Q: What does HSE give for the (10$\bar{1}$0) FeSc$_6$Se$_2$ surface (P$\bar{6}$2m, #189) (19.0 Å film)?
A: The calculated band gap is 0.00 eV.

Q: What does HSE give for the (001) Ir$_2$MgO$_6$ surface (P4$_2$/mnm, #136) (18.5 Å film)?
A: The calculated band gap is 0.00 eV.

Task: estimate the HSE result for AuGeSrZn$_2$ (Fmm2, #42).
Answer: calculated band gap 0.00 eV

Task: estimate the GW (G0W0@r2SCAN) result for the (100) Al$_2$GaPSb$_2$ surface (Imm2, #44) (6.3 Å film).
Answer: calculated band gap 1.28 eV

Task: estimate the HSE result for the (101) Ru$_2$Ta$_3$W surface (P4/mmm, #123) (6.0 Å film).
Answer: calculated band gap 0.00 eV

Q: What does mBEEF give for AlAs$_5$BGa$_3$ (Cm, #8)?
A: The calculated band gap is 1.03 eV.

Task: estimate the M06-SX result for KNiCl3 (C2/m) (remark: doubtful: the run may have ended in a false, metastable or unconverged electronic or spin state).
Answer: calculated band gap 1.26 eV

Task: estimate the HSE result for the (101) Rh$_4$Sc$_4$Y$_5$ surface (I4/m, #87) (3.9 Å film).
Answer: calculated band gap 0.00 eV

Task: estimate the r²SCAN result for MnCo3Ru2 (Amm2).
Answer: calculated band gap 0.00 eV

Q: What does MS-PBEl give for CoIrNb (P6$_3$/mmc, #194)?
A: The calculated band gap is 0.00 eV.

Task: estimate the r²SCAN result for Cu$_6$Pd (P4/mmm, #123).
Answer: calculated band gap 0.00 eV

Task: estimate the HSE result for Ca$_4$FH$_7$ (P$\bar{4}$3m, #215).
Answer: calculated band gap 2.17 eV

Task: estimate the HSE result for Co2Ir3Al5 (C2/m).
Answer: calculated band gap 0.00 eV

Task: estimate the r²SCAN result for Al$_3$GaGe$_4$Mn$_4$ (I4mm, #107).
Answer: calculated band gap 0.00 eV

Task: estimate the GGA-PBEsol result for the (100) AlSiSrZn$_2$ surface (I4mm, #107) (4.2 Å film).
Answer: calculated band gap 0.00 eV

Q: What does HSE03 give for the (111) surface of Ba2Sr6Au (Fm-3m) (14.1 Å film)?
A: The calculated band gap is 0.00 eV.

Task: estimate the MS1 result for Ca2NbN3 (C2/c).
Answer: calculated band gap 1.46 eV

Q: What does r2SCAN+SOC give for the (0001) Mo$_3$V$_4$ surface (R$\bar{3}$m, #166) (6.2 Å film)?
A: The calculated band gap is 0.00 eV.

Q: What does LDA give for MnSn$_2$Zr$_6$ (P$\bar{6}$2m, #189)?
A: The calculated band gap is 0.00 eV.

Q: What does HSE give for the (100) RuSiY surface (P4/nmm, #129) (14.6 Å film)?
A: The calculated band gap is 0.00 eV.

Q: What does HSE give for the (100) AuNaO$_2$ surface (Cmcm, #63) (5.4 Å film)?
A: The calculated band gap is 2.19 eV.

Task: estimate the WC result for La$_3$NbO$_7$ (Cmcm, #63).
Answer: calculated band gap 3.04 eV
When La3NbO7 (phase not stated) is measured, the band gap is 3.9 eV (powder).

Q: What does HSE give for the (001) Ge$_6$NbTi$_2$ surface (C222, #21) (13.5 Å film)?
A: The calculated band gap is 0.00 eV.

Q: What does HISS give for the (100) P$_2$Ru$_2$Sc surface (I4/mmm, #139) (7.9 Å film)?
A: The calculated band gap is 0.00 eV.

Q: What does r2SCAN+SOC give for the (110) Ca$_2$MgSr$_2$ surface (I4/mmm, #139) (11.7 Å film)?
A: The calculated band gap is 0.00 eV.

Q: What does HSE give for the (101) Pt$_5$Ta$_4$Zn surface (P4/mmm, #123) (5.6 Å film)?
A: The calculated band gap is 0.00 eV.

Q: What does GGA-PBEsol give for Mg$_3$SSe$_3$Sn (Cm, #8)?
A: The calculated band gap is 0.81 eV.

Task: estimate the HSE result for Al$_8$MoPt$_4$TaTi$_2$ (Fmm2, #42).
Answer: calculated band gap 0.00 eV

Q: What does r²SCAN give for the (10-10) surface of V2Fe3Si (P63/mmc) (8.0 Å film) (remark: doubtful)?
A: The calculated band gap is 0.00 eV.

Task: estimate the HSE result for Sc2AsS (R-3m).
Answer: calculated band gap 0.00 eV

Task: estimate the M06 result for Ag$_2$Br$_4$Cd (Fmm2, #42).
Answer: calculated band gap 3.44 eV

Task: estimate the HSE result for Al$_3$Au$_4$Ti$_4$Tl (P$\bar{4}$3m, #215).
Answer: calculated band gap 0.94 eV